scalar-relativistic r2SCAN run on single gas-phase pair of neutral Xe and Hg atoms, lowest state identified, spin-unrestricted SCF finished: ⟨S²⟩ at 1.5 Å = 0.00, ⟨S²⟩ at 1.6 Å = 0.00, ⟨S²⟩ at 1.8 Å = 0.00, ⟨S²⟩ at 2 Å = 0.00, ⟨S²⟩ at 2.2 Å = 0.00, ⟨S²⟩ at 2.4 Å = 0.00
scalar-relativistic r2SCAN run on single gas-phase pair of neutral Ar and Ge atoms, lowest state identified, spin-unrestricted SCF finished: ⟨S²⟩ at 1.8 Å = 2.01, ⟨S²⟩ at 2 Å = 2.01, ⟨S²⟩ at 2.2 Å = 2.01, ⟨S²⟩ at 2.4 Å = 2.01, ⟨S²⟩ at 2.6 Å = 2.01, ⟨S²⟩ at 2.8 Å = 2.01
scalar-relativistic r2SCAN run on an isolated pair of neutral F and Pb atoms, lowest electronic state found, spin-unrestricted finished: ⟨S²⟩ at 1.2 Å = 0.76, ⟨S²⟩ at 1.3 Å = 0.76, ⟨S²⟩ at 1.4 Å = 0.75, ⟨S²⟩ at 1.5 Å = 0.75, ⟨S²⟩ at 1.6 Å = 0.75, ⟨S²⟩ at 1.8 Å = 0.75
scalar-relativistic r2SCAN run on single gas-phase pair of neutral Si and In atoms, lowest state identified, spin-unrestricted SCF finished: ⟨S²⟩ at 0.6 Å = 0.75, ⟨S²⟩ at 0.7 Å = 0.76, ⟨S²⟩ at 0.8 Å = 0.76, ⟨S²⟩ at 0.9 Å = 0.76, ⟨S²⟩ at 1 Å = 0.76, ⟨S²⟩ at 1.1 Å = 0.76
scalar-relativistic r2SCAN run on an isolated pair of neutral Mg and Ru atoms, lowest electronic state found, spin-unrestricted finished: ⟨S²⟩ at 0.5 Å = 0.00, ⟨S²⟩ at 0.6 Å = 0.62, ⟨S²⟩ at 0.7 Å = 2.19, ⟨S²⟩ at 0.8 Å = 2.02, ⟨S²⟩ at 0.9 Å = 0.00, ⟨S²⟩ at 1 Å = 0.00
scalar-relativistic r2SCAN run on an isolated pair of neutral Pt and Bi atoms, lowest electronic state found, spin-unrestricted finished: ⟨S²⟩ at 0.45 Å = 0.75, ⟨S²⟩ at 0.5 Å = 0.75, ⟨S²⟩ at 0.6 Å = 3.76, ⟨S²⟩ at 0.7 Å = 0.76, ⟨S²⟩ at 0.8 Å = 0.76, ⟨S²⟩ at 0.9 Å = 0.75
scalar-relativistic r2SCAN run on single gas-phase pair of neutral Li and Mn atoms, lowest state identified, spin-unrestricted SCF finished: ⟨S²⟩ at 1.3 Å = 6.20, ⟨S²⟩ at 1.4 Å = 6.22, ⟨S²⟩ at 1.5 Å = 6.23, ⟨S²⟩ at 1.6 Å = 6.26, ⟨S²⟩ at 1.8 Å = 6.35, ⟨S²⟩ at 2 Å = 6.46
scalar-relativistic r2SCAN run on single gas-phase pair of neutral Cl and Cd atoms, lowest state identified, spin-unrestricted SCF finished: ⟨S²⟩ at 0.7 Å = 0.75, ⟨S²⟩ at 0.8 Å = 0.75, ⟨S²⟩ at 0.9 Å = 0.75, ⟨S²⟩ at 1 Å = 0.76, ⟨S²⟩ at 1.1 Å = 0.76, ⟨S²⟩ at 1.2 Å = 0.75
scalar-relativistic r2SCAN run on an isolated pair of neutral C and Hg atoms, lowest electronic state found, spin-unrestricted finished: ⟨S²⟩ at 0.5 Å = 2.01, ⟨S²⟩ at 0.6 Å = 2.01, ⟨S²⟩ at 0.7 Å = 2.01, ⟨S²⟩ at 0.8 Å = 2.01, ⟨S²⟩ at 0.9 Å = 2.01, ⟨S²⟩ at 1 Å = 2.01
scalar-relativistic r2SCAN run on single gas-phase pair of neutral W and Au atoms, lowest state identified, spin-unrestricted SCF finished: ⟨S²⟩ at 1 Å = 8.76, ⟨S²⟩ at 1.1 Å = 8.76, ⟨S²⟩ at 1.2 Å = 8.76, ⟨S²⟩ at 1.3 Å = 8.76, ⟨S²⟩ at 1.4 Å = 8.76, ⟨S²⟩ at 1.5 Å = 8.77
scalar-relativistic r2SCAN run on single gas-phase pair of neutral Si and Sc atoms, lowest state identified, spin-unrestricted SCF finished: ⟨S²⟩ at 1 Å = 0.80, ⟨S²⟩ at 1.1 Å = 0.76, ⟨S²⟩ at 1.2 Å = 0.76, ⟨S²⟩ at 1.3 Å = 0.75, ⟨S²⟩ at 1.4 Å = 0.75, ⟨S²⟩ at 1.5 Å = 0.75
scalar-relativistic r2SCAN run on single gas-phase pair of neutral Co and Zn atoms, lowest state identified, spin-unrestricted SCF finished: ⟨S²⟩ at 2 Å = 3.80, ⟨S²⟩ at 2.2 Å = 3.80
scalar-relativistic r2SCAN run on isolated neutral Tc–Tc diatomic system, lowest state identified, spin-unrestricted SCF finished: ⟨S²⟩ at 1.3 Å = 2.01, ⟨S²⟩ at 1.4 Å = 2.01, ⟨S²⟩ at 1.5 Å = 2.13, ⟨S²⟩ at 1.6 Å = 2.01, ⟨S²⟩ at 1.8 Å = 2.01, ⟨S²⟩ at 2 Å = 1.28
scalar-relativistic r2SCAN run on an isolated pair of neutral Se and Xe atoms, lowest electronic state found, spin-unrestricted finished: ⟨S²⟩ at 0.3 Å = 6.02, ⟨S²⟩ at 0.35 Å = 0.00, ⟨S²⟩ at 0.4 Å = 2.01, ⟨S²⟩ at 0.45 Å = 1.00, ⟨S²⟩ at 0.5 Å = 6.01, ⟨S²⟩ at 0.6 Å = 6.01
scalar-relativistic r2SCAN run on single gas-phase pair of neutral Hg and Tl atoms, lowest state identified, spin-unrestricted SCF finished: ⟨S²⟩ at 2.8 Å = 0.75
scalar-relativistic r2SCAN run on single gas-phase pair of neutral Ag and Cd atoms, lowest state identified, spin-unrestricted SCF finished: ⟨S²⟩ at 1.4 Å = 0.76, ⟨S²⟩ at 1.5 Å = 0.76, ⟨S²⟩ at 1.6 Å = 0.76, ⟨S²⟩ at 1.8 Å = 0.76, ⟨S²⟩ at 2 Å = 0.76, ⟨S²⟩ at 2.2 Å = 0.76
scalar-relativistic r2SCAN run on single gas-phase pair of neutral S and Se atoms, lowest state identified, spin-unrestricted SCF finished: ⟨S²⟩ at 1.1 Å = 2.01, ⟨S²⟩ at 1.2 Å = 2.01, ⟨S²⟩ at 1.3 Å = 2.01, ⟨S²⟩ at 1.4 Å = 2.01, ⟨S²⟩ at 1.5 Å = 2.01, ⟨S²⟩ at 1.6 Å = 2.01
scalar-relativistic r2SCAN run on single gas-phase pair of neutral Fe and Kr atoms, lowest state identified, spin-unrestricted SCF finished: ⟨S²⟩ at 2 Å = 6.02, ⟨S²⟩ at 2.2 Å = 6.02, ⟨S²⟩ at 2.4 Å = 6.02, ⟨S²⟩ at 2.6 Å = 6.02, ⟨S²⟩ at 2.8 Å = 6.02, ⟨S²⟩ at 3 Å = 6.02
scalar-relativistic r2SCAN run on single gas-phase pair of neutral C and Zn atoms, lowest state identified, spin-unrestricted SCF finished: ⟨S²⟩ at 0.9 Å = 2.01, ⟨S²⟩ at 1 Å = 2.01, ⟨S²⟩ at 1.1 Å = 2.01, ⟨S²⟩ at 1.2 Å = 2.02, ⟨S²⟩ at 1.3 Å = 2.03, ⟨S²⟩ at 1.4 Å = 2.08
scalar-relativistic r2SCAN run on single gas-phase pair of neutral Ne and Ta atoms, lowest state identified, spin-unrestricted SCF finished: ⟨S²⟩ at 2 Å = 3.78, ⟨S²⟩ at 2.2 Å = 3.79, ⟨S²⟩ at 2.4 Å = 3.79, ⟨S²⟩ at 2.6 Å = 3.79, ⟨S²⟩ at 2.8 Å = 3.79, ⟨S²⟩ at 3 Å = 3.79
scalar-relativistic r2SCAN run on an isolated pair of neutral Y and Re atoms, lowest electronic state found, spin-unrestricted finished: ⟨S²⟩ at 0.35 Å = 2.02, ⟨S²⟩ at 0.4 Å = 2.01, ⟨S²⟩ at 0.45 Å = 0.00, ⟨S²⟩ at 0.5 Å = 0.00, ⟨S²⟩ at 0.6 Å = 0.00, ⟨S²⟩ at 0.7 Å = 0.00
scalar-relativistic r2SCAN run on single gas-phase pair of neutral O and Ru atoms, lowest state identified, spin-unrestricted SCF finished: ⟨S²⟩ at 0.15 Å = 2.05, ⟨S²⟩ at 0.2 Å = 2.00, ⟨S²⟩ at 0.25 Å = 2.00, ⟨S²⟩ at 0.3 Å = 2.00, ⟨S²⟩ at 0.35 Å = 2.00, ⟨S²⟩ at 0.4 Å = 2.01
scalar-relativistic r2SCAN run on single gas-phase pair of neutral Zr and Nb atoms, lowest state identified, spin-unrestricted SCF finished: ⟨S²⟩ at 0.7 Å = 0.75, ⟨S²⟩ at 0.8 Å = 0.75, ⟨S²⟩ at 0.9 Å = 0.76, ⟨S²⟩ at 1 Å = 0.76, ⟨S²⟩ at 1.1 Å = 0.75, ⟨S²⟩ at 1.2 Å = 0.75
scalar-relativistic r2SCAN run on single gas-phase pair of neutral Cu and Se atoms, lowest state identified, spin-unrestricted SCF finished: ⟨S²⟩ at 2 Å = 0.76
scalar-relativistic r2SCAN run on single gas-phase pair of neutral As and Hg atoms, lowest state identified, spin-unrestricted SCF finished: ⟨S²⟩ at 1.4 Å = 0.76, ⟨S²⟩ at 1.5 Å = 0.76, ⟨S²⟩ at 1.6 Å = 0.76, ⟨S²⟩ at 1.8 Å = 0.76, ⟨S²⟩ at 2 Å = 0.76, ⟨S²⟩ at 2.2 Å = 3.76
scalar-relativistic r2SCAN run on an isolated pair of neutral Nb and Ba atoms, lowest electronic state found, spin-unrestricted finished: ⟨S²⟩ at 0.8 Å = 0.77, ⟨S²⟩ at 0.9 Å = 0.77, ⟨S²⟩ at 1 Å = 0.76, ⟨S²⟩ at 1.1 Å = 0.76, ⟨S²⟩ at 1.2 Å = 3.76, ⟨S²⟩ at 1.3 Å = 3.76
scalar-relativistic r2SCAN run on single gas-phase pair of neutral Al and Ta atoms, lowest state identified, spin-unrestricted SCF finished: ⟨S²⟩ at 1.2 Å = 2.10, ⟨S²⟩ at 1.3 Å = 2.02, ⟨S²⟩ at 1.4 Å = 2.02, ⟨S²⟩ at 1.5 Å = 2.02, ⟨S²⟩ at 1.6 Å = 2.02, ⟨S²⟩ at 1.8 Å = 2.04
scalar-relativistic r2SCAN run on single gas-phase pair of neutral As and Ir atoms, lowest state identified, spin-unrestricted SCF finished: ⟨S²⟩ at 0.35 Å = 2.01, ⟨S²⟩ at 0.4 Å = 2.01, ⟨S²⟩ at 0.45 Å = 2.04, ⟨S²⟩ at 0.5 Å = 2.02, ⟨S²⟩ at 0.6 Å = 2.01, ⟨S²⟩ at 0.7 Å = 2.01
scalar-relativistic r2SCAN run on single gas-phase pair of neutral He and F atoms, lowest state identified, spin-unrestricted SCF finished: ⟨S²⟩ at 0.25 Å = 0.75, ⟨S²⟩ at 0.3 Å = 0.75, ⟨S²⟩ at 0.35 Å = 0.75, ⟨S²⟩ at 0.4 Å = 0.75, ⟨S²⟩ at 0.45 Å = 0.75, ⟨S²⟩ at 0.5 Å = 0.75
scalar-relativistic r2SCAN run on an isolated pair of neutral Al and Zr atoms, lowest electronic state found, spin-unrestricted finished: ⟨S²⟩ at 1.8 Å = 0.77, ⟨S²⟩ at 2 Å = 0.81, ⟨S²⟩ at 2.2 Å = 8.76, ⟨S²⟩ at 2.4 Å = 8.76
scalar-relativistic r2SCAN run on single gas-phase pair of neutral Ru and Cd atoms, lowest state identified, spin-unrestricted SCF finished: ⟨S²⟩ at 0.35 Å = 6.03, ⟨S²⟩ at 0.4 Å = 6.03, ⟨S²⟩ at 0.45 Å = 6.04, ⟨S²⟩ at 0.5 Å = 6.05, ⟨S²⟩ at 0.6 Å = 0.00, ⟨S²⟩ at 0.7 Å = 0.00
scalar-relativistic r2SCAN run on an isolated pair of neutral B and Sc atoms, lowest electronic state found, spin-unrestricted finished: ⟨S²⟩ at 0.35 Å = 0.00, ⟨S²⟩ at 0.4 Å = 0.00, ⟨S²⟩ at 0.45 Å = 0.00, ⟨S²⟩ at 0.5 Å = 0.00, ⟨S²⟩ at 0.6 Å = 0.00, ⟨S²⟩ at 0.7 Å = 0.00